Computed values

HfC in Fm-3m, Co migration by the interstitial mechanism; RPBE on r2SCAN geometries (remark: not checked against measurements); migration barrier in all three dimensions 0.80 eV; dissolution energy of Co at the rate-limiting saddle point (reference: bulk cobalt) 6.48 eV